First-principles data

When an In atom (neighbours O at 2.08, 2.16, 2.17, 2.22, 2.27 and 2.30 Å; nearest metal Zn at 3.01 Å; 4.14 Å from the defect) at an O vacancy with one H 2.1 Å away (charge 0; as H on metal; the missing O was bonded to 2 In and 1 Zn; the metals nearest to the vacant site are In at 2.1 Å, In at 2.1 Å, Zn at 2.4 Å, Zn at 3.6 Å and Zn at 3.6 Å) in amorphous InGaZnO4 with a low mass density of 5.53 g cm⁻³ is calculated with DFT (r2SCAN) (remark: not checked against measurements; a learned potential made the glass; the structure isn't a minimum in HSE06; it may ionize in a larger cell; this method's Ga and In couplings were 30 to 70% too small in two measured radicals; the isotropic part lacks core polarization; this form is never the stable one in HSE06), the Fermi contact term for ¹¹⁵In is 159 MHz, the ¹¹⁵In hyperfine coupling tensor principal component (smallest in magnitude) is 156 MHz, the A_mid(¹¹⁵In) (hyperfine principal value of intermediate magnitude) is 156 MHz and the ¹¹⁵In A-tensor principal value (largest by absolute value) is 165 MHz.